DFT results

| compound | symmetry | case | functional | remark | result | lab value |
|---|---|---|---|---|---|---|
| YLuCl6 | P-6, #174 | neutral Y interstitial, cell size N_atoms = 24 | GGA-PBE | doubtful: the moment doesn't fit the electron count, so bands are partly filled on this k-mesh | M_tot per cell 1.141 Bohr magnetons; maximum atom-resolved spin moment 0.761 Bohr magnetons | - |
| CdGeCl6 | R3 | sheet, 1 layer | PBE+D3(BJ) | - | cleavage energy 0.17 J m-2 | - |
| zinc-blende SnC | - | - | PBE+D3(BJ) | - | computed energy gap 0.79 eV | - |
| wurtzite MgTe | P6_3mc, #186 | - | LAK | - | computed energy gap 3.45 eV | band gap = 3.49 eV (β, wurtzite, direct) |